Crystal  Space group  Functional  Mixing enthalpy with respect to P2 SnGe2SiSe8 and P2 SnGe2SiS8 [meV/atom]
SnGe2SiSeS7  P1  revPBE0  6.219